DFT results

compound	space group	case	theory	remark	result
K3Ba2Cu2	P-6m2	-	DFT-PBEsol	-	volume per atom 47.9 Å³ per atom
magnesium thorium nitride MgThN2	R-3m	-	DFT (r2SCAN)	-	calculated density 7.98 g/cm^3; energy relative to competing phases 137 meV/atom; cohesive energy per atom 5.63 eV atom⁻¹
CsBa2Nb3O10	P4/mmm	-	DFT (r2SCAN)	without LO-TO splitting	highest Γ-point phonon frequency 951 cm⁻¹
scandium lead hydride Sc2PbH2	I4/mmm	-	DFT (r2SCAN)	-	formation energy -0.66 eV atom⁻¹
K2LiAuS2	Cccm	gap: G0W0	the Bethe-Salpeter equation (on r2SCAN's bands, from G0W0's gap)	-	theoretical excitation energy of the lowest bright exciton (using the G0W0 quasiparticle gap) 3.93 eV
Mg2MnSbN	P4/mmm	-	DFT (r2SCAN)	-	site magnetic moment (max.) 3.77 Bohr magnetons; magnetization 0.00 T; energy by which FM order is favored over the best competing order -152.6 meV per magnetic atom
K3MgIrH6	R-3m	-	DFT (r2SCAN)	-	site magnetic moment (max.) 0.08 Bohr magnetons; magnetization 0.08 T; absolute DOS spin polarization at EF 30 %
MgNbC2O5	C2/m	-	r2SCAN+rVV10	-	theoretical bandgap energy 2.29 eV
olivine Lu2ZnS4	-	-	DFT (r2SCAN)	-	net magnetic moment μ 0.00 Bohr magnetons per atom
YPdGa2 intermetallic	Cmcm	-	DFT-PBEsol	-	room-temperature resistivity 24.2 micro-ohm cm
rubidium sodium niobium oxide RbNaNb2O6	R3	-	DFT (r2SCAN)	-	high-frequency dielectric constant 4.88
double perovskite LiSr2ReO6	Fm-3m	-	r2SCAN with independent particles and HSE06's gap, where absorption reaches 1 per μm	by direct transitions alone, 0.36 eV above the indirect gap	photon energy at α = 1 × 10⁴ cm⁻¹ 3.43 eV
Ti2ReB2	P4/mbm	-	phonons alone in r2SCAN, at 300 K	-	electronic mean free path ℓ at T = 300 K calculated with r²SCAN 18.3 nm
cinnabar (HgS)	-	-	a fit to the RPA's screening (on r2SCAN's bands)	-	range-separation parameter of the model dielectric function 1.27 Å⁻¹
RbTlSb2Te4	P2/m	-	DFT (r2SCAN)	-	high-frequency dielectric constant 17.07
PtI2	C2/m	-	hybrid DFT (HSE06)	-	theoretical smallest direct band-gap energy Eg,dir 2.05 eV